Simulation summary

NH4CsF2 (Pnma), S on F's site, site 4c at 0.26 0.25 0.5 by r2SCAN with HSE06 band edges (remark: further charges may be stable) => no. of unpaired electrons for defect charge +3 0.00, no. of unpaired electrons for defect charge +1 0.00, no. of unpaired electrons for defect charge 0 1, no. of unpaired electrons for defect charge -1 0.00
Y₂ZnS₄ (Pnma), aluminum replacing zinc by r2SCAN with HSE06 band edges => ε(+1/0) − Ev 3.22 eV, Ec − ε(+1/0) 0.16 eV
lanthanum diphosphide (010) (Cc), outermost layer P, subsurface La by r2SCAN => isotropic part of the surface stress tensor (positive for tension) 0.5 N/m
Eu₃Bi₂S₄F₄ (101) (I4/mmm), outermost layer F, subsurface Eu and S by r2SCAN+rVV10 => vertical relaxation of surface fluorine (negative towards the centre of the slab) -0.01 Å